Simulation summary

[r²SCAN on HSE06 geometries] GaN, manganese–fluorine defect pair (Mn_Ga–F_i), charge +1, spin 1, about Cs symmetry (remark: may be spin-contaminated): net spin on all the F atoms = 0.00 electrons, net spin on all the Ga atoms = 0.09 electrons, net spin on all the Mn atoms = 2.34 electrons, net spin on all the N atoms = -0.44 electrons
[r²SCAN on HSE06 geometries] ordered Hf0.5Zr0.5O2 in Pc, fluorine–lanthanum defect pair (F_O–La_Zr), polar orthorhombic phase, Hf and Zr in alternate (001) planes, charge +1, spin 1/2, on the O site with 2 Hf and 1 Zr at a mean 2.11 Å, about C1 symmetry (remark: a lower, rearranged state exists): net spin on all the F atoms = 0.00 electrons, net spin on all the Hf atoms = -0.01 electrons, net spin on all the La atoms = 0.03 electrons, net spin on all the O atoms = 0.99 electrons, net spin on all the Zr atoms = -0.02 electrons
[PBEsol on HSE06 geometries] MgO in Fm-3m, F on O's site next to Sc on Mg's site, charge +1, spin 1/2, about C2v symmetry: net spin on all the F atoms = 0.04 electrons, net spin on all the Mg atoms = 0.23 electrons, net spin on all the O atoms = 0.23 electrons, net spin on all the Sc atoms = 0.50 electrons